Calculated properties

DFT (PBE) gives the (010) surface of YNbSi4 (Amm2) (5.5 Å film) an average nearest-neighbour interatomic distance of 2.573 Å, a slab thickness between the outermost nuclei of 4.472 Å and a shortest interatomic distance of 2.406 Å.
DFT (r2SCAN) predicts that the beta-SrSi2(110) surface (14.0 Å thick) has an average nearest-neighbour interatomic distance of 2.605 Å, a slab thickness between the outermost nuclei of 12.69 Å and a shortest interatomic distance of 2.297 Å.
DFT (PBEsol) gives the (100) surface of Ni2GeSi (P21) (13.7 Å film) an average nearest-neighbour interatomic distance of 2.339 Å, a slab thickness between the outermost nuclei of 12.60 Å and a shortest interatomic distance of 2.241 Å.
DFT (PBEsol) predicts that the HfVB2(100) surface (Pmn21, orthorhombic) (9.2 Å thick) has an average nearest-neighbour interatomic distance of 2.029 Å, a slab thickness between the outermost nuclei of 7.924 Å and a shortest interatomic distance of 1.735 Å.
DFT (PBE) gives the CoAg(11-20) surface (R-3m, rhombohedral) (9.5 Å thick) an average nearest-neighbour interatomic distance of 2.526 Å, a slab thickness between the outermost nuclei of 8.498 Å and a shortest interatomic distance of 2.286 Å.
PBE+D3(BJ) gives a 2D sheet of MoReS4 (Cm, monoclinic) (number of layers: 2) an average nearest-neighbour interatomic distance of 2.386 Å, a height difference Δz between the highest and lowest atoms of 9.323 Å and an average layer-to-layer distance of 6.029 Å.
DFT (PBE) predicts that the LiBC5(010) surface (Amm2, orthorhombic) (7.6 Å thick) has an average nearest-neighbour interatomic distance of 1.498 Å, a slab thickness between the outermost nuclei of 6.440 Å and a shortest interatomic distance of 1.253 Å.
DFT (PBE) gives the Ta2NbC3(001) surface (I4/mmm, tetragonal) (13.5 Å thick) an average nearest-neighbour interatomic distance of 2.184 Å, a slab thickness between the outermost nuclei of 11.34 Å and a shortest interatomic distance of 2.079 Å.
DFT (PBEsol) gives the ordered Hf0.5Ti0.5Si2(010) surface (Amm2, orthorhombic) (5.4 Å thick) an average nearest-neighbour interatomic distance of 2.506 Å, a slab thickness between the outermost nuclei of 3.839 Å and a shortest interatomic distance of 2.374 Å.
DFT (r2SCAN) predicts that the ordered Zr0.5Ti0.5O2(100) surface (Pmma, orthorhombic) (7.8 Å thick) has an average nearest-neighbour interatomic distance of 1.928 Å, a slab thickness between the outermost nuclei of 6.478 Å and a shortest interatomic distance of 1.796 Å.
DFT (PBE) predicts that the (11-20) surface of InGaAlN3 (P3m1) (4.9 Å film) has an average nearest-neighbour interatomic distance of 1.903 Å, a slab thickness between the outermost nuclei of 3.770 Å and a shortest interatomic distance of 1.804 Å.
DFT (PBE) predicts that the beta-CuCl(11-20) surface (7.7 Å thick) has an average nearest-neighbour interatomic distance of 2.268 Å, a slab thickness between the outermost nuclei of 5.988 Å and a shortest interatomic distance of 2.233 Å.
DFT (PBE) gives the ordered Mg0.25Zn0.75O(11-20) surface (P3m1, trigonal) (4.9 Å thick) an average nearest-neighbour interatomic distance of 1.916 Å, a slab thickness between the outermost nuclei of 3.308 Å and a shortest interatomic distance of 1.869 Å.
DFT (PBE) gives the epsilon-TaN(10-10) surface (P-62m, hexagonal) (12.1 Å thick) an average nearest-neighbour interatomic distance of 2.093 Å, a slab thickness between the outermost nuclei of 10.22 Å and a shortest interatomic distance of 2.052 Å.
DFT (PBEsol) gives a 2D sheet of Al5GaTe2Se4 an average nearest-neighbour interatomic distance of 2.497 Å, a height difference Δz between the highest and lowest atoms of 5.108 Å, a lattice constant a of 3.847 Å, a length of lattice vector b of 19.90 Å and a mean Al–neighbor distance (4 nearest neighbors) of 2.539 Å.
PBE+D3(BJ) gives a 2D sheet of 1T-HfS2 (P-3m1, trigonal) (number of layers: 2) an average nearest-neighbour interatomic distance of 2.538 Å, a height difference Δz between the highest and lowest atoms of 8.699 Å and an average layer-to-layer distance of 5.789 Å.